First-principles data

[r²SCAN+rVV10//rev-vdW-DF2] reaction CH* → C* + H* on Sc/Si-terminated ScSi(010) (axes c < a < b) (remark: the same calculation in rev-vdW-DF2 missed its lab check): activation barrier from the adsorbed reactant = 1.33 eV
[RPBE//rev-vdW-DF2] reaction SiH(CH3)3* → SiH(CH3)2* + CH3* on Ir(111) precovered with 1.9 hfac per nm², 1.61 nm² cell, hfac: hexafluoroacetylacetonate (remark: the barrier may be too high, as the path starts above the reactants' lowest state; further bonds break past the saddle; the reactant is unbound in this method, so this means little): activation barrier from the adsorbed reactant = 1.52 eV
[r²SCAN+rVV10//rev-vdW-DF2] the reaction Ru(C6H6)(chd)* → Ru(cyclo[CCHCHCHCHCH])(chd)* + H* on Al-terminated RuAl(100) precovered with 1.2 chd per nm², 1.61 nm² cell, chd: 1,3-cyclohexadiene (remark: the same calculation in rev-vdW-DF2 missed its lab check on clean surfaces' barriers; the barrier may be too low, as DFT didn't follow the whole path): activation barrier from the adsorbed reactant = 0.93 eV, energy of the transition state less that on the clean surface, both relative to the gas = -0.10 eV
[rev-vdW-DF2] Al(CH3)2Cl* → Al(CH3)Cl* + CH3* on Cp-precovered (3.7 nm⁻²) Al/Ni-terminated NiAl(110), slab cell with a surface area of 1.64 nm² (remark: this method missed its lab check on clean surfaces' barriers): activation barrier from the adsorbed reactant = 0.99 eV, energy of the transition state relative to the gas-phase reactant = 0.27 eV
[r²SCAN+rVV10//rev-vdW-DF2] reaction Al(CH3CH(CH2)CH3)(acac)* → Al(CH3CH(CH2)CH3)* + acac* on Al/Cu-terminated θ-CuAl2(101), acac: acetylacetonate (remark: the same calculation in rev-vdW-DF2 missed its lab check): activation barrier from the adsorbed reactant = 1.32 eV
[r²SCAN+rVV10//rev-vdW-DF2] the reaction HCOOH* → CHOH* + O* on Ru(0001) precovered with 3.1 Me-amd per nm², 1.59 nm² cell, Me-amd: N,N'-dimethylacetamidinate (remark: the same calculation in rev-vdW-DF2 missed its lab check on clean surfaces' barriers): activation barrier from the adsorbed reactant = 0.80 eV, energy of the transition state relative to the gas-phase reactant = 0.22 eV
[rev-vdW-DF2] SiH3CH3(ads) → SiH2CH3(ads) + H(ads) on TaSi2(10-12) (Si termination, Si precoverage 11.8 nm⁻²), slab cell with a surface area of 1.53 nm² (remark: this method missed its lab check on clean surfaces' barriers): activation barrier from the adsorbed reactant = 0.59 eV, reverse activation barrier from the separately adsorbed products = 1.71 eV, energy of the transition state relative to the gas-phase reactant = 0.18 eV
[r²SCAN+rVV10//rev-vdW-DF2] the reaction Hf(CH3O)(MeCp)* → Hf(CH3O)* + (MeCp)* on Hf/N-terminated HfN(100) (remark: the same calculation in rev-vdW-DF2 missed its lab check): activation barrier from the adsorbed reactant = 2.00 eV
[r²SCAN+rVV10//rev-vdW-DF2] the reaction CH2C(OH)CHCO* → CH2C(O)CHCO* + H* on Rh(100) (remark: the same calculation in rev-vdW-DF2 missed its lab check): activation barrier from the adsorbed reactant = 0.50 eV, energy of the transition state relative to the gas-phase reactant = -3.55 eV
[RPBE//rev-vdW-DF2] Si2Cl6* → 2 SiCl3* over Si-precovered, Si-terminated NbSi2(10-12) at an extra Si density of 13.7 nm⁻², slab cell with a surface area of 1.53 nm² (remark: the layer has a lower arrangement that the search missed; DFT didn't follow the whole path; the reactant is unbound in this method, so this means little): activation barrier from the adsorbed reactant = 0.95 eV
[r²SCAN+rVV10//rev-vdW-DF2] H loss from adsorbed Ni(CH2CHCH2)2 to give Ni(CH2CHCH2)(CH2CHCH)* and H* on the Ni/Si termination of NiSi(111) after preadsorption of 5.2 CH3/nm², slab cell with a surface area of 1.16 nm² (remark: the same calculation in rev-vdW-DF2 missed its lab check on clean surfaces' barriers; the surface itself rearranges; the layer rearranges into a higher form than its reference, and a lower one may exist): activation barrier from the adsorbed reactant = 1.28 eV, energy of the transition state relative to the gas-phase reactant = 0.73 eV
[RPBE//rev-vdW-DF2] surface dissociation step SiCl2F2* + * → SiClF2* + Cl* on Si/Ti-terminated Ti5Si3(0001) (remark: the program warned about an electronic state; the barrier may be too low, as DFT didn't follow the whole path; it probably has a faster way to split): activation barrier from the adsorbed reactant = 0.14 eV, energy of the transition state relative to the gas-phase reactant = -0.82 eV